Computed values

## K3Bi3ZrS8 (R-3m, No. 166)
r²SCAN+rVV10 results
distance to the next valence band: 0.00 eV

## BaTh2ZnP4 (Cmcm, No. 63)
r²SCAN+rVV10 results
electrons per atom (filled shells, Ba 5p): 6.0
band centre from the valence band top (filled shells, Ba 5p): -12.73 eV
electrons per atom (filled shells, Th 6d): 2.5
electrons per atom (filled shells, Th 5f): 0.6
band centre from the valence band top (filled shells, Th 5f): -1.02 eV
electrons per atom (filled shells, Zn 3d): 9.9

## MnHf3Se8 (R-3m)
r²SCAN+rVV10 results
log moment slope with log volume: 0.09
hydrostatic bulk modulus: 26.7 GPa

## Rh2UO6 (P4_2/mnm, No. 136)
r2SCAN results
hole mass (in the ab plane): 2.1 m_e
hole mass (along c): 1.6 m_e

## SrGa2NpBr8 (P2/m, No. 10)
r²SCAN+rVV10 results
hole mass (at 3° from c): 1.3 m_e
hole mass (at 3° from the normal to the bc plane): 4.6 m_e
hole mass (along b): 7.4 m_e

## Ca6PtAu (Amm2, No. 38)
r2SCAN results
electrons per atom (filled shells, Pt 5d): 9.5
band centre from the Fermi level (filled shells, Pt 5d): -3.15 eV
electrons per atom (filled shells, Au 5d): 9.8
band centre from the Fermi level (filled shells, Au 5d): -4.92 eV

## La6SiSe2S3 (C2/m, No. 12)
r²SCAN+rVV10 results
resistivity times mean free path along worst axis: 34.8 ×10⁻¹⁶ Ω m²

## Pd4Ge3Si (Pm, No. 6)
r2SCAN results
elastic constant (C46): 0.5 GPa

## Ca3RuGa3Ge2 (P-62m)
r2SCAN results
field gradient Vzz (Ge): -15.4 ×10²¹ V/m²
field gradient's asymmetry (Ge): 0.00
quadrupole coupling size (Ge): 73.2 MHz
highest NQR line (Ge): 12.2 MHz

## η-phase (Nb3Ni2Si)
r2SCAN results
volume: 14.4 Å³/atom

## Ba2MgSn7 (P-4m2, No. 115)
r2SCAN results
absorption of a small sphere in water (400 to 700 nm): 13 μm²/μm³
absorption of a small sphere in water (700 to 1350 nm): 3.8 μm²/μm³

## ScHf2Pd4Ge4 (Immm, No. 71)
r2SCAN results
reflectance (450 nm): 51 %
reflectance (550 nm): 48 %
reflectance (633 nm): 50 %
reflectance (650 nm): 50 %

## Ti2Fe3Al (P4/mmm, No. 123)
r2SCAN results
reflectance (450 nm): 58 %
reflectance (550 nm): 54 %
reflectance (633 nm): 54 %
reflectance (650 nm): 54 %

## BaGa2Br8 (P2/c, No. 13)
r²SCAN+rVV10 results
volume: 34.8 Å³/atom

## Ca2Cu3O5 (Cmmm, No. 65)
r²SCAN shifted to the HSE06 gap results
onset of direct absorption at 1 per μm: 3.33 eV
theoretical onset above band gap: 0.56 eV
onset of direct absorption at 10 per μm: 3.33 eV
direct absorption at 589 nm: 0.00 per μm
efficiency of an ideal solar cell 0.5 μm thick by direct absorption: 1.7 %

## CaMg14Zr (P-6m2, No. 187)
r2SCAN results
theoretical band gap: 0.00 eV

## RbSb3Se5 (P2_1/c, No. 14)
r²SCAN+rVV10 results
energy above hull: 0.0 meV/atom
cohesive energy: 3.06 eV/atom
density: 5.19 g/cm³
formation energy with spin-orbit coupling: -0.526 eV/atom

## BaIn2Te2S2 (Cccm, No. 66)
r²SCAN+rVV10 results
bulk over shear modulus: 1.81
longitudinal sound speed: 3.19 km/s
transverse sound speed: 1.80 km/s
mean sound speed: 2.00 km/s
Debye temperature: 185 K
minimum lattice thermal conductivity: 0.37 W/(m K)

## AgCu2PSe4 (I-42m)
r2SCAN results
field gradient Vzz (P): 0.29 ×10²¹ V/m²
field gradient's asymmetry (P): 0.00
field gradient Vzz (Se): 42.8 ×10²¹ V/m²
field gradient's asymmetry (Se): 0.10

## SrMnO2I (Cmcm, No. 63)
r2SCAN results
mean spins with what they induce (Mn): 3.95 μB

## Mg6RhBi2 (P-62m, No. 189)
r2SCAN results
interband ε2 (3 eV): 14
interband ε2 (5 eV): 6.1

## NbFe6P4 (P-6m2, No. 187)
r2SCAN results
shear modulus: 101 GPa
Young's modulus: 252 GPa
Poisson ratio: 0.24
density: 7.10 g/cm³
hydrostatic bulk modulus: 163 GPa
universal anisotropy index: 0.01

## CsCaHfF7 (Cmcm)
r2SCAN results
electron effective mass: 1.30 m_e

## Rb2CuCl4 (P4/mmm, No. 123)
HSE06 results
theoretical least direct gap: 3.00 eV

## RbI4Br (P-1)
r²SCAN+rVV10 results
formation energy: -0.61 eV/atom

## RbPu2F7 (Cmmm, No. 65)
r2SCAN results
sizes of spin moments (with spin-orbit coupling, Pu): 4.22 μB
net spin moment (with spin-orbit coupling): 9.70 μB per formula unit

## ScFe3Si2 (P6/mmm, No. 191)
r2SCAN results
volume: 13.4 Å³/atom

## La2MgPd3Si4 (P-4m2)
r2SCAN results
colour CIELAB (L*): 74
colour CIELAB (a*): 2
colour CIELAB (b*): 5
colour CIELAB (C*): 5

## TlY(AsO4)2 (I-4m2, No. 119)
r²SCAN + spin-orbit coupling results
valence spin splitting: 0.00 meV
conduction spin splitting: 0.00 meV

## CrFe3 (Cmmm)
r2SCAN results
interband ε2 (3 eV): 22
interband ε2 (5 eV): 6.8

## LiAg3HfTe4 (P-43m, No. 215)
r²SCAN + spin-orbit coupling results
valence split off energy: 0.30 eV
valence spin splitting: 2 meV
conduction spin splitting: 33 meV
conduction spin splitting coefficient α: 0.41 eV Å

## Cs2LaPuSe4 (P2/m, No. 10)
r²SCAN+rVV10 results
electrons per atom (filled shells, Cs 5p): 6.0
band centre from the valence band top (filled shells, Cs 5p): -9.01 eV
electrons per atom (filled shells, La 5d): 1.7
electrons per atom (filled shells, La 4f): 0.2
band centre from the valence band top (filled shells, La 4f): -1.66 eV
electrons per atom (filled shells, Pu 6d): 2.0